DFT results

## wurtzite AlN (P63mc), vanadium (V, which isn't a vacancy) on Al's site, net spin 0 μB at charge +2 and 1 μB at charge +1
r2SCAN results
remark: such values missed their lab check
emission linewidth at 0 K for electron capture by the +2 charge state: 0.61 eV

## 3C-SiC, Cu$_\text{Si}$, net spin 2 μB at charge +1 and 3 μB at charge 0
HSE06 results
remark: the spin is unsure; such values missed their lab check
lattice relaxation energy in charge state +1, starting from the relaxed structure of charge state 0: 0.19 eV
Huang–Rhys factor in charge state +1, starting from the geometry of charge state 0: 2.8
accepting-mode phonon energy ħΩ for charge state +1, along the +1/0 configuration coordinate: 51 meV
lattice relaxation energy in charge state 0, starting from the relaxed structure of charge state +1: 0.20 eV
Huang–Rhys factor in charge state 0, starting from the geometry of charge state +1: 2.9
accepting-mode phonon energy ħΩ for charge state 0, along the +1/0 configuration coordinate: 54 meV

## bare Ge(100)-p(2×2) surface with asymmetric dimers, one impact of a neutral 50 eV Ar atom, incident along the normal, aimed at a point 0.1 Å from the highest Ge atom, on a line that passes 0.10 Å from Ge at the top and 1.87 Å from Ge 1.6 Å below the top, slab at 0 K, at the moment of the greatest force on the projectile
r²SCAN molecular dynamics results
remark: the slab is thin for this impact; one trajectory, not a mean
projectile depth coordinate measured from the host's highest atom (positive into the solid): -1.13 Å

## rhombohedral Bi$_2$Se$_3$ (R$\bar{3}$m), substitutional vanadium impurity at the bismuth site, with the pure elements as reservoirs
r²SCAN+rVV10 with HSE06 band edges results
remark: not checked against measurements
defect formation enthalpy with the Fermi energy at midgap: -0.73 eV
defect charge state q (E$_F$ at midgap): 0.00 e